First-principles data

| Compound | Space group | expt. | Theory | Remark | Result |
|---|---|---|---|---|---|
| monoclinic Np2MnCs2S6 | C2/m | - | r2SCAN+rVV10 shifted to the HSE06 gap | - | zero-frequency electronic refractive index 2.24; ε∞ 5.02; index of refraction n for 589 nm light 2.50; long-wavelength refractive-index anisotropy 0.241; birefringence at a wavelength of 589 nm 0.550; energy at which direct absorption first reaches 1 per micrometre 2.21 eV |
| V2MoGe | P42/mmc | - | r2SCAN | - | ⟨ε2^inter⟩ (800–2500 nm) 55 |
| tetragonal CrTa4 | I4/m | - | r2SCAN | - | EFG Vzz (Ta) -1.15 ×10²¹ V/m²; EFG asymmetry parameter η at the Ta site 0.27; abs(CQ) for Ta 88.1 MHz; Ta NQR frequency ν_NQR (highest line) 18.7 MHz; EFG Vzz (Cr) -1.02 ×10²¹ V/m²; EFG asymmetry parameter η at the Cr site 0.00 |
| orthorhombic InAuTe2 | Pccm | InAuTe2 (chalcopyrite, I-42d): refractive index 3.3 (film, at 650 nm) | r2SCAN+rVV10 shifted to the HSE06 gap | - | refractive index na at 589 nm 3.42; RI at 589 nm (along b) 3.77; RI at 589 nm (along c) 3.60 |
| tetragonal Zn3NiCa2Ge4 | P-4m2 | - | r2SCAN | - | enthalpy of formation -0.38 eV per atom |
| Zr2CoIr2CuAl2 | P-4m2 | - | r2SCAN | - | size of the spin moment per cobalt atom with spin-orbit interaction included 1.58 Bohr magnetons |
| orthorhombic C3H6Cl4N3O2P3 | Cmc21 | - | r2SCAN | - | r²SCAN bandgap excluding SOC 4.72 eV |
| hexagonal Al5Co2 | P63/mmc | - | r2SCAN | - | L* 77; a* 0.00; CIELAB yellow-blue coordinate b* 5; C* (CIELAB color) 5 |
| tetragonal Ag4Pd5Mg | P4/mmm | - | r2SCAN | - | cell volume per atom 16.0 Å3/atom |
| LaTi2Ni2 | I4/mmm | - | r2SCAN | - | EFG Vzz (La) 11.6 ×10²¹ V/m²; EFG asymmetry parameter η at the La site 0.00; abs(CQ) for La 57.7 MHz; La NQR frequency ν_NQR (highest line) 12.4 MHz; EFG Vzz (Ti) 4.29 ×10²¹ V/m²; EFG asymmetry parameter η at the Ti site 0.00 |
| Ca2Ni2Sn3 | C2/m | - | r2SCAN | - | ε2^inter(3 eV) 13; ε2^inter(5 eV) 7.8 |
| cubic Al4TiHf | F-43m | - | r2SCAN | metallic, and in good metals electrons carry most of the heat | K/G 1.18; speed of sound (longitudinal) 6.87 km s⁻¹; vt 4.33 km s⁻¹; average acoustic velocity 4.76 km s⁻¹; θ_Debye 557 K; κL,min 1.3 W/mK |